Simulation summary

Compound & Space group & Case & Functional & E_vac − EF [eV] & experiment \\
\hline
ω-hafnium (11-22) & - & - & DFT (r2SCAN) & 3.79 & Hf (P63/mmc): work function 3.53 eV (Richardson plot, bulk metal, thermionic emission) \\
VW & Imma & (112) surface & DFT (r2SCAN) & 4.88 & - \\
LaPt3 & Pm-3m & (111) surface & DFT (r2SCAN) & 3.73 & - \\
Mg2NiIn8 & P4/mmm & (001) surface, no spin & DFT (r2SCAN) & 4.06 & - \\
LaCdSb2 & P4/nmm & (112) surface & r²SCAN+rVV10 & 3.79 & - \\
Ga3Th (0001) & P63/mmc & - & DFT (r2SCAN) & 3.85 & - \\
Al7Ni4Se2 (0001) & R-3m & ISPIN = 1 & DFT (r2SCAN) & 6.60 & - \\
WAlB & Cmcm & (150) surface & DFT (r2SCAN) & 4.56 & - \\
Ba3CuSb2Sr3 (10-10) & P-62m & - & DFT (r2SCAN) & 2.03 & - \\
ordered Ti5Ge1.5Si1.5 (10-12) & P-62m & - & DFT (r2SCAN) & 4.11 & - \\
GePtTe (010) & Pca21 & - & r²SCAN+rVV10 & 5.09 & - \\
Bi4K4Se2Y5 (0001) & P-3m1 & - & r²SCAN+rVV10 & 2.54 & - \\
Al3C & R-3m & (10-11) surface & r²SCAN+rVV10 & 3.88 & - \\
C9U4Zr5 (10-2) & C2/m & - & DFT (r2SCAN) & 2.90 & - \\
gamma′-AlCu3 (001) & - & - & r²SCAN+rVV10 & 4.83 & - \\
Zr2Ru4PbSn & P4/mmm & (111) surface & DFT (r2SCAN) & 3.70 & - \\